## the reaction Ru(tmm)(CO)3* + O* → Ru(CH2C(CH)CH2)(CO)3* + OH* on Ru(10-11), tmm: trimethylenemethane
rev-vdW-DF2 results
remark: this method missed its lab check
transition-state energy relative to the separately adsorbed reactants: 1.35 eV